Simulation summary

| crystal | method | remark | thermochemical threshold at 0 K [eV] |
|---|---|---|---|
| gas-phase dissociative electron attachment e⁻ + Ta(vinyl)F4 → TaF4 + C2H3⁻ | r2SCAN-D4//ωB97X-D3(BJ) | not checked against measurements | 2.81 |
| the gas-phase dissociative ionization e⁻ + ReO2F3 → ReO2F2⁺ + F + 2 e⁻ | r2SCAN-D4//ωB97X-D3(BJ) | not checked against measurements | 13.53 |